Simulation summary

- orthorhombic ZnCu2 [Cmmm]: r2SCAN meta-GGA ω_p 8.88 eV, rms Fermi velocity ⟨v_F²⟩^(1/2) 11.8 ×10⁵ m/s, product of resistivity and mean free path 7.54 ×10⁻¹⁶ Ω m², minimum plasma energy ħω_p 8.41 eV, ħω_p (max) 9.22 eV, ρ_0λ along the best axis 6.95 ×10⁻¹⁶ Ω m²
- hexagonal CuSc3C2 [P63/mmc]: r2SCAN meta-GGA ω_p 0.42 eV, rms Fermi velocity ⟨v_F²⟩^(1/2) 1.82 ×10⁵ m/s, product of resistivity and mean free path 646 ×10⁻¹⁶ Ω m², minimum plasma energy ħω_p 0.22 eV, ħω_p (max) 0.50 eV, ρ_0λ along the best axis 500 ×10⁻¹⁶ Ω m²
- tetragonal Pd6GeSb [P4/mmm]: r2SCAN meta-GGA ω_p 3.67 eV, rms Fermi velocity ⟨v_F²⟩^(1/2) 4.57 ×10⁵ m/s, product of resistivity and mean free path 17.8 ×10⁻¹⁶ Ω m², minimum plasma energy ħω_p 3.49 eV, ħω_p (max) 3.76 eV, ρ_0λ along the best axis 16.6 ×10⁻¹⁶ Ω m²
- tetragonal Ru5MoSc2B2 [P4/mbm]: r2SCAN meta-GGA ω_p 3.58 eV, rms Fermi velocity ⟨v_F²⟩^(1/2) 3.32 ×10⁵ m/s, product of resistivity and mean free path 14.0 ×10⁻¹⁶ Ω m², minimum plasma energy ħω_p 2.58 eV, ħω_p (max) 5.01 eV, ρ_0λ along the best axis 7.59 ×10⁻¹⁶ Ω m²
- tetragonal ZnAgZr2 [P4mm]: r2SCAN meta-GGA ω_p 3.81 eV, rms Fermi velocity ⟨v_F²⟩^(1/2) 4.81 ×10⁵ m/s, product of resistivity and mean free path 18.5 ×10⁻¹⁶ Ω m², minimum plasma energy ħω_p 3.76 eV, ħω_p (max) 3.90 eV, ρ_0λ along the best axis 17.9 ×10⁻¹⁶ Ω m²
- PdAl3 [Pnma]: r2SCAN meta-GGA ω_p 5.50 eV, rms Fermi velocity ⟨v_F²⟩^(1/2) 8.78 ×10⁵ m/s, product of resistivity and mean free path 15.5 ×10⁻¹⁶ Ω m², minimum plasma energy ħω_p 5.05 eV, ħω_p (max) 5.84 eV, ρ_0λ along the best axis 13.6 ×10⁻¹⁶ Ω m²
- Y2Sc4Ga3N3 [C2/c]: r2SCAN meta-GGA ω_p 1.83 eV, rms Fermi velocity ⟨v_F²⟩^(1/2) 3.28 ×10⁵ m/s, product of resistivity and mean free path 51.9 ×10⁻¹⁶ Ω m², minimum plasma energy ħω_p 1.13 eV, ħω_p (max) 2.12 eV, ρ_0λ along the best axis 40.3 ×10⁻¹⁶ Ω m²
- triclinic Ba6Na [P-1]: r2SCAN meta-GGA ω_p 1.52 eV, rms Fermi velocity ⟨v_F²⟩^(1/2) 2.62 ×10⁵ m/s, product of resistivity and mean free path 61.2 ×10⁻¹⁶ Ω m², minimum plasma energy ħω_p 1.40 eV, ħω_p (max) 1.62 eV, ρ_0λ along the best axis 57.7 ×10⁻¹⁶ Ω m²